First-principles data

[PBEsol] Nb3P in I-42m, at 20 GPa: change in volume = -7.905 %
[MACE-MPA-0 (machine-learned potential)] InAlPSb in Pmm2, applied [010]–[100] shear of +3% (remark: without LO-TO splitting): top optical phonon = 360 cm-1
[PBE] RuCuAl2 in P4/mmm, biaxial ε_∥ = -1%, (100) plane: volume = 13.3 Å³/atom
[MACE-MPA-0 (machine-learned potential)] Mn2AuIn in P4/mmm: energy of formation = 0.08 eV/atom